## VMo5Ge2 (P-4m2)
DFT-r2SCAN results
elastic stiffness C11: 456 GPa
elastic stiffness C12: 138 GPa
elastic stiffness C13: 142 GPa
elastic stiffness C33: 450 GPa
elastic stiffness C44: 116 GPa
elastic stiffness C66: 111 GPa

## LaRh₂Ga₂ (P4/nmm, no. 129)
DFT-r2SCAN results
elastic stiffness C11: 173 GPa
elastic stiffness C12: 96.0 GPa
elastic stiffness C13: 104 GPa
elastic stiffness C33: 176 GPa
elastic stiffness C44: 28.7 GPa
elastic stiffness C66: 32.1 GPa

## Cr₃Se₂S₂ (C2/m, no. 12)
DFT-r2SCAN results
elastic stiffness C46: -9.6 GPa

## C₁₀H₁₂BrNO₃ (P2₁, no. 4)
r2SCAN+rVV10 results
elastic stiffness C11: 26.1 GPa
elastic stiffness C12: 7.2 GPa
elastic stiffness C13: 15.9 GPa
elastic stiffness C22: 13.7 GPa
elastic stiffness C23: 7.8 GPa
elastic stiffness C33: 31.8 GPa

## ordered ScSb₀.₅As₀.₂₅P₀.₂₅ (P2/m, no. 10)
DFT-r2SCAN results
elastic stiffness C46: 16.5 GPa

## TiB (Cmcm, no. 63)
DFT-r2SCAN results
elastic stiffness C11: 428 GPa
elastic stiffness C12: 114 GPa
elastic stiffness C13: 86.0 GPa
elastic stiffness C22: 450 GPa
elastic stiffness C23: 59.9 GPa
elastic stiffness C33: 545 GPa

## Ba2Pt6GaSn (C2/m)
DFT-r2SCAN results
elastic stiffness C44: 39.6 GPa
elastic stiffness C55: 30.0 GPa
elastic stiffness C66: 33.1 GPa
elastic stiffness C15: -5.6 GPa
elastic stiffness C25: -13.9 GPa
elastic stiffness C35: -5.9 GPa

## C₁₈H₁₂N₂O₄ (P1̄, no. 2)
r2SCAN+rVV10 results
elastic stiffness C11: 18.5 GPa
elastic stiffness C12: 6.2 GPa
elastic stiffness C13: 9.0 GPa
elastic stiffness C22: 13.2 GPa
elastic stiffness C23: 5.4 GPa
elastic stiffness C33: 59.1 GPa

## Co₂₄Pt₅ (I4̄3m, no. 217)
DFT-r2SCAN results
elastic stiffness C11: 360 GPa
elastic stiffness C12: 154 GPa
elastic stiffness C44: 50.9 GPa

## Sr₂PdZn₃Ga₄ (P4̄m2, no. 115)
DFT-r2SCAN results
elastic stiffness C11: 108 GPa
elastic stiffness C12: 22.1 GPa
elastic stiffness C13: 54.2 GPa
elastic stiffness C33: 93.9 GPa
elastic stiffness C44: 31.3 GPa
elastic stiffness C66: 25.4 GPa

## Sr₄HfN₄ (P1̄, no. 2)
DFT-r2SCAN results
elastic stiffness C24: 8.4 GPa
elastic stiffness C25: -3.4 GPa
elastic stiffness C26: -1.4 GPa
elastic stiffness C34: 9.4 GPa
elastic stiffness C35: -12.5 GPa
elastic stiffness C36: 6.4 GPa

## Nb₅In₂ (C2/m, no. 12)
DFT-r2SCAN results
elastic stiffness C11: 207 GPa
elastic stiffness C12: 119 GPa
elastic stiffness C13: 114 GPa
elastic stiffness C22: 198 GPa
elastic stiffness C23: 144 GPa
elastic stiffness C33: 204 GPa